When the gas-phase ligand exchange NbCl5 + SiH(CH3)3 → NbHCl4 + SiCl(CH3)3 is calculated with ωB97X-D3(BJ), the distance between the newly bonded Nb and H atoms in the first product is 1.70 Å, the Nb–H Mayer bond order in the first product (new bond) is 0.95, the charge on Nb in the first product from Hirshfeld population analysis is 0.70 e, the new Si–Cl bond length in the second product is 2.08 Å, the Mayer bond order between the newly bonded Si and Cl atoms in the second product is 1.09 and the Hirshfeld charge on Si in the second product is 0.39 e.

When gas-phase ligand exchange between NbCl5 and AlH3 to form NbHCl4 and AlH2Cl is calculated with ωB97X-D3(BJ), the distance between the newly bonded Nb and H atoms in the first product is 1.70 Å, the Nb–H Mayer bond order in the first product (new bond) is 0.95, the charge on Nb in the first product from Hirshfeld population analysis is 0.70 e, the new Al–Cl bond length in the second product is 2.10 Å, the Mayer bond order between the newly bonded Al and Cl atoms in the second product is 1.18 and the Hirshfeld charge on Al in the second product is 0.52 e.

We ran ωB97X-D3(BJ) on the product complex of the gas-phase abstraction NbH3Cp2 + OH → NbH2Cp2 + H2O (in the doublet electronic state) and found that its Nb-H bond length (bond that breaks during the reaction) is 2.83 Å, its Mayer bond order of the Nb–H bond broken in the reaction is 0.05, its r(O–H) for the bond made in the reaction is 0.98 Å and its Mayer bond order (MBO) of the O–H bond created during the reaction is 0.96.

When the gas-phase ligand exchange NbH3Cp2 + Al(CH3)3 → NbH2(CH3)Cp2 + AlH(CH3)2 is calculated with ωB97X-D3(BJ), the length of the first reactant's niobium–hydrogen bond undergoing reaction is 1.74 Å, the Mayer bond order (MBO) of the reactive Nb–H bond in the first reactant is 0.85, the Nb Hirshfeld charge (first reactant) is 0.41 e, the d(Al–C) of the reacting bond in the second reactant is 1.96 Å, the MBO of the reacting Al–C bond in reactant 2 is 1.05 and the Al Hirshfeld charge (reactant 2) is 0.59 e.

When the gas-phase ligand exchange Nb((CH3)3CN)(N(CH3)2)3 + BH3 → NbH((CH3)3CN)(N(CH3)2)2 + BH2N(CH3)2 is calculated with ωB97X-D3(BJ), the distance between the newly bonded Nb and H atoms in the first product is 1.81 Å, the Nb–H Mayer bond order in the first product (new bond) is 0.94, the charge on Nb in the first product from Hirshfeld population analysis is 0.69 e, the new B–N bond length in the second product is 1.39 Å, the Mayer bond order between the newly bonded B and N atoms in the second product is 1.45 and the Hirshfeld charge on B in the second product is 0.10 e.